DFT (PBEsol) run on Nb₃CrC₂N₂ [P3m1, #156] finished: mean density of states in a window of roughly ±0.2 eV centred on EF = 0.520 states/eV per atom, spin polarization near the Fermi level = 12.09 %, maximum local spin moment = 1.552 Bohr magnetons
mBEEF run on Sc2MnRu3 [P-3m1] (remark: doubtful: it includes the strain energy of another functional's geometry) finished: heat of formation = -0.4 eV per atom
DFT (PBEsol) run on Ba₂SrAlO [P4/mmm, #123] finished: heat of formation = -1.1 eV per atom
DFT (LDA) run on C₄H₆ [C2/m, #12] finished: calculated min. direct gap = 4.805 eV